Calculated properties

Q: What does DFT (r2SCAN) give for tetragonal KNaAgPS4 in I-4?
A: The barycentre of the filled part of the S 3p band referenced to the valence band edge Ev is -2.79 eV.

Q: What does DFT (r2SCAN) give for monoclinic K2Ag2US4 in C2/m?
A: The barycentre of the filled part of the U 5f band referenced to the valence band edge Ev is -0.95 eV, the per-atom electron population of the occupied S(3p) states is 4.8 and the barycentre of the filled part of the S 3p band referenced to the valence band edge Ev is -3.09 eV.

Q: What does r2SCAN+rVV10 give for monoclinic CsThBr5 in C2/c?
A: The barycentre of the filled part of the Br 4p band referenced to the valence band edge Ev is -1.24 eV.

Q: What does r2SCAN+rVV10 give for monoclinic Sr2PaScSb4 in P2/m?
A: The barycentre of the filled part of the Sb 5s band referenced to the valence band edge Ev is -8.51 eV, the per-atom electron population of the occupied Sb(5p) states is 4.1 and the barycentre of the filled part of the Sb 5p band referenced to the valence band edge Ev is -1.67 eV.

Q: What does r2SCAN+rVV10 give for cubic Rb4SrU3S12 in Im-3m?
A: The barycentre of the filled part of the S 3p band referenced to the valence band edge Ev is -2.03 eV.

Q: What does r2SCAN+rVV10 give for orthorhombic BaLaCuTeSe2 in Cmcm?
A: The barycentre of the filled part of the Cu 3d band referenced to the valence band edge Ev is -1.80 eV, the per-atom electron population of the occupied Te(5s) states is 1.7, the barycentre of the filled part of the Te 5s band referenced to the valence band edge Ev is -10.69 eV, the per-atom electron population of the occupied Te(5p) states is 4.9, the barycentre of the filled part of the Te 5p band referenced to the valence band edge Ev is -2.36 eV and the per-atom electron population of the occupied Se(4p) states is 5.0.

Task: estimate the DFT (r2SCAN) result for RbLu2CuSe3S in Cmcm.
Answer: barycentre of the filled part of the Cu 3d band referenced to the valence band edge Ev -1.88 eV, per-atom electron population of the occupied Se(4p) states 4.8, barycentre of the filled part of the Se 4p band referenced to the valence band edge Ev -2.72 eV, per-atom electron population of the occupied S(3p) states 4.9 and barycentre of the filled part of the S 3p band referenced to the valence band edge Ev -3.35 eV

Q: What does r2SCAN+rVV10 give for rhombohedral Tl8TeCl6 in R-3?
A: The barycentre of the filled part of the Te 5p band referenced to the valence band edge Ev is -1.02 eV, the per-atom electron population of the occupied Cl(3p) states is 5.4 and the barycentre of the filled part of the Cl 3p band referenced to the valence band edge Ev is -2.99 eV.

Task: estimate the r2SCAN+rVV10 result for K2PdWS4 in Fddd.
Answer: barycentre of the filled part of the S 3p band referenced to the valence band edge Ev -3.55 eV

Task: estimate the r2SCAN+rVV10 result for orthorhombic SrLaAgS3 in Pnma.
Answer: barycentre of the filled part of the S 3p band referenced to the valence band edge Ev -1.99 eV

Task: estimate the r2SCAN+rVV10 result for Na2HgIn2Cl6 in C2/m.
Answer: barycentre of the filled part of the Cl 3p band referenced to the valence band edge Ev -2.41 eV

Task: estimate the DFT (r2SCAN) result for orthorhombic Cu2InVS4 in Ama2.
Answer: barycentre of the filled part of the V 3d band referenced to the valence band edge Ev -2.87 eV, per-atom electron population of the occupied S(3p) states 4.6 and barycentre of the filled part of the S 3p band referenced to the valence band edge Ev -3.29 eV